Computed values

Calculations on AgGa2LiSe4 [I-4] with r2SCAN+rVV10 yield a density of 4.99 g/cm³, an energy above competing phases of -1 meV/atom and a cohesive energy of 3.49 eV/atom.
Calculations on tetragonal platinum(II) sulfide with DFT (r2SCAN) yield a bulk modulus of 144 GPa.
Calculations on BaAl2O4 [P6322] with DFT (r2SCAN) yield a density of 4.07 g/cm³, an energy above competing phases of -21 meV/atom and a cohesive energy of 6.26 eV/atom. In experiments on BaAl2O4 (P63), the density is 3.99 g/cm³.
With r2SCAN+rVV10, we obtain for the (02-21) surface of Li5Zr3Se8 [R-3m] a surface energy of 0.71 J/m².
Calculations on NiV2Te2O10 [P-1] (start: r²SCAN) with spin-polarised G0W0@r2SCAN yield a margin from the conduction edge up to the lowest empty d level by G0W0 from r2SCAN of 0.00 eV.
Calculations on B4TiY [P6/mmm] with DFT (r2SCAN) yield a calculated band gap of 0.00 eV.
Calculations on sodium iodate [Pnma] with diffusion Monte Carlo on cohesion (with LDA's fixed nodes, against r2SCAN) yield a correction by diffusion Monte Carlo to the cohesive energy of -0.16 eV per atom.
With DFT (r2SCAN), we obtain for a (112)-oriented surface of famatinite Cu3S4Sb [I-42m] a surface energy of 0.33 J/m².
Calculations on AgAs2In3Se2 [P-4m2] with hybrid DFT (HSE06) yield a calculated least direct gap of 0.49 eV and a calculated band gap with spin-orbit coupling of 0.40 eV.
Calculations on La2Te5 [Cmcm] with r2SCAN+rVV10 yield a density of 6.75 g/cm³, an energy above competing phases of 1 meV/atom, a cohesive energy of 4.39 eV/atom and a states at Fermi level of 0.18 per eV per atom.
With DFT (r2SCAN), we obtain for a (10-10)-oriented surface of B35 iron germanide a surface energy of 1.28 J/m².
With AFQMC on cohesion (against r2SCAN), we obtain for β-silicon nitride a correction by AFQMC to the cohesive energy of 0.07 eV per atom.
Calculations on Ba2Cu2F12V [P-1] with r2SCAN+U yield a density of 4.94 g/cm³ and an energy above competing phases of 7 meV/atom.
Calculations on GdMoO6Sr2 [P21/c] with hybrid DFT (HSE06) (remark: the magnetic order is undecided) yield a net magnetic moment of 0.80 μB per atom.
With DFT (r2SCAN), we obtain for HfN6Ti5 [C2/m] a formation energy of -1.92 eV per atom.
With DFT (r2SCAN), we obtain for Cl6Tl2W [I4/mmm] a formation energy of -1.17 eV per atom.